Simulation summary

Compound & Space group & Functional & Result & expt. \\
\hline
LiAg$_3$Ir$_2$O$_6$ & C2/m & r²SCAN & L* 62; a* coordinate in CIELAB color space -1; color parameter b* -3; chroma C* 3 & - \\
Lu(CO$_3$)(OH) & P2$_1$2$_1$2$_1$ & r²SCAN & 2p orbital population per C atom (occupied states) 1.4; occupied C 2p band centre relative to the VBM -6.10 eV; 2p orbital population per O atom (occupied states) 4.8; occupied O 2p band centre relative to the VBM -2.91 eV & - \\
Na$_5$PS$_4$F$_2$ & Amm2 & HSE & theoretical E$_g$ 3.68 eV & - \\
Mg(N$_3$)$_2$·6H$_2$O & Fmmm & r2SCAN+rVV10 & V/N 9.3 Å3/atom & - \\
CeFeI$_6$ & P-31m & r2SCAN+U+rVV10 shifted to the HSE06 gap & zero-frequency electronic refractive index 2.33; electronic part of the relative permittivity (ε$_{el}$) 5.45; n(589 nm) 2.84; long-wavelength birefringence 0.193; refractive-index anisotropy at 589 nm 0.497; E$_{onset}$ (direct absorption, α = 1/μm) 1.77 eV & - \\
Ag$_2$FeCrO$_4$ & P-3m1 & r2SCAN+U & magnetic moment 0.38 μ_B/atom & - \\
MnSeO4 & Cmcm & r2SCAN+U & modulus of elasticity in shear 32.1 GPa; Young's modulus 82.1 GPa; Poisson's coefficient ν 0.28; mass per unit volume 4.14 g cm⁻³; bulk modulus 56.5 GPa; universal anisotropy 0.66 & density 4.311 g/cm³ (α, NiSO4 type, X-ray density) \\
Ba$_2$CuO$_2$Br & R-3m & r2SCAN+rVV10 shifted to the HSE06 gap & E$_{onset}$ (direct absorption, α = 1/μm) 3.91 eV; theoretical absorption onset relative to the band gap 0.09 eV; E$_{onset}$ (direct absorption, α = 10/μm) 4.63 eV; α at 589 nm (direct transitions only) 0.00 per μm; ideal PCE at 0.5 μm absorber thickness (direct transitions only) 0.1 % & - \\
CePa$_8$ & I4/mmm & r²SCAN & V/N 25.2 Å3/atom & - \\
CsNa(BF$_4$)$_2$ & R-3 & r²SCAN & enthalpy of formation -3.21 eV/atom & - \\
Zr$_2$ON$_2$ & P1 & r²SCAN & m$_e$* (6° from [011]) 0.64 m0; m$_e$* (12° from [101]) 0.74 m0; m$_e$* (12° from [110]) 0.86 m0 & - \\
RhZn6 & Cmmm & r²SCAN & Im ε$_{inter}$ at ħω = 3 eV 19; Im ε$_{inter}$ at ħω = 5 eV 7.3 & - \\
RbKZnSn & P21/m & r2SCAN with spin–orbit coupling & valence-band spin splitting 0.00 meV; α (VB spin splitting) 0.00 eV Å; energy separation of the spin-split conduction bands 0.00 meV; spin-splitting parameter α of the conduction band 0.00 eV Å & - \\
LaYBiO$_2$ & I4mm & r²SCAN & theoretical band gap in the presence of spin-orbit coupling 0.00 eV & - \\
Sr3Y3MgSe8 & R-3m & r2SCAN+rVV10 & average partial charge on strontium by Bader partitioning 1.46 e; average partial charge on yttrium by Bader partitioning 1.91 e; average partial charge on magnesium by Bader partitioning 1.69 e; average partial charge on selenium by Bader partitioning -1.48 e & - \\
La$_6$Sb$_3$AsSe$_2$ & C2/m & r2SCAN+rVV10 & V$_{zz}$ at the As nucleus -1.09 ×10²¹ V/m²; EFG asymmetry (As) 0.74; magnitude of e²qQ/h at the As site 8.20 MHz; As NQR frequency ν$_{NQR}$ (highest line) 4.46 MHz; V$_{zz}$ at the Se nucleus -1.96 ×10²¹ V/m²; EFG asymmetry (Se) 0.23 & - \\
Sr3Pd20Ge6 & Fm-3m & r²SCAN & enthalpy of formation -0.57 eV/atom & - \\
CsSc$_3$(SeO$_3$)$_2$F$_6$ & P-3m1 & r²SCAN & energy above hull (E$_{hull}$) 0.0 meV atom⁻¹; crystal binding energy relative to isolated atoms 5.20 eV/atom; mass per unit volume 3.53 g cm⁻³ & - \\
C$_{14}$H$_{12}$CuN$_6$O$_2$S$_2$ & P-1 & r2SCAN+rVV10 & DOS effective mass m$_d$* of the conduction band 16 m0; N$_c$ at 300 K 1.6e+21 per cm³; energy offset of the next same-spin conduction band 0.60 eV; energy separation to the opposite-spin conduction band minimum 0.58 eV; hole effective mass 32 m0; m$_{dh}$* 11 m0 & - \\
Tl$_2$PbCu$_2$Br$_6$ & C2/m & r2SCAN+rVV10 & V/N 31.7 Å3/atom & - \\
Ti$_7$VN$_8$ & Fm-3m & r²SCAN & Im ε$_{inter}$ at ħω = 3 eV 3.0; Im ε$_{inter}$ at ħω = 5 eV 6.7 & - \\
BaCa4Rh2 & Ima2 & r²SCAN & Fermi-level DOS projected onto Ba 5d orbitals (per eV per Ba atom) 0.81; Fermi-level DOS projected onto Ca 3d orbitals (per eV per Ca atom) 0.36; Fermi-level DOS projected onto Rh 4d orbitals (per eV per Rh atom) 0.21 & - \\
C$_6$H$_6$ClN$_5$ & P2$_1$ & r2SCAN+rVV10 & ΔE(VB1–VB2) 0.00 eV & - \\
Ba$_2$Mg$_2$Sb$_3$ & C2/m & r2SCAN+rVV10 & theoretical smallest same-k valence-to-conduction gap with SOC 0.51 eV & - \\